Simulation summary

Within r2SCAN meta-GGA, HfMoAs [P-62m] is found to have a Mo–As nearest-neighbor distance of 2.51 Å and a Hf–As nearest-neighbor distance of 2.78 Å.
YMnCoB2 [I-4m2, no. 119] was studied in r2SCAN meta-GGA, where its mean atoms-in-molecules (AIM) basin volume for Y equals 13.8 Å^3, its mean atoms-in-molecules (AIM) basin volume for Mn equals 10.6 Å^3, its mean atoms-in-molecules (AIM) basin volume for Co equals 11.8 Å^3 and its mean atoms-in-molecules (AIM) basin volume for B equals 12.2 Å^3.